Computed values

According to r2SCAN+rVV10//rev-vdW-DF2, the elementary step CH3F* + * → CH3* + F* on W(110) (remark: the same calculation in rev-vdW-DF2 missed its lab check) has an activation barrier relative to the adsorbed reactant of 0.81 eV and an apparent activation energy relative to the gas-phase reactant of 0.35 eV.
According to optB88-vdW//rev-vdW-DF2, the reaction AlI3* → AlI2* + I* on Mo(111) (remark: the same calculation in rev-vdW-DF2 missed its lab check; it probably has a faster way to split) has an activation barrier relative to the adsorbed reactant of 0.04 eV and an apparent activation energy relative to the gas-phase reactant of -4.52 eV.